Simulation summary

[MACE-MPA-0 (machine-learned potential)] ScKSiSe2S2 (space group P21): lowest zone-centre optic mode frequency (negative when imaginary) = 54.04 1/cm
[MACE-MPA-0 (machine-learned potential)] CuHgO (space group P21/m): lowest zone-centre optic mode frequency (negative when imaginary) = -26.07 1/cm
[PBEsol] FeLuSi (space group Cmcm): lowest zone-centre optic mode frequency (negative when imaginary) = 102.9 1/cm
[EAM (force field)] Pd2PtCo5 (space group Cmmm): lowest zone-centre optic mode frequency (negative when imaginary) = 77.33 1/cm
[PET-MAD-S 1.6+D3(BJ) (machine-learned potential)] Cs2ZnI4 (cesium tetraiodozincate) (space group P21/m): lowest zone-centre optic mode frequency (negative when imaginary) = 23.78 1/cm
[PBEsol] Hf3ZrO8 (space group Amm2), +1% biaxial strain in the (001) plane: lowest zone-centre optic mode frequency (negative when imaginary) = 55.18 1/cm, ⟨ε_∞⟩ = 5.293, directionally averaged long-wavelength refractive index = 2.301
[PBEsol] InMnNb6 (space group Pm-3): lowest zone-centre optic mode frequency (negative when imaginary) = 127.3 1/cm
[rVV10] C2H8IN (space group C2/m), at 4.5 GPa: lowest zone-centre optic mode frequency (negative when imaginary) = 37.35 1/cm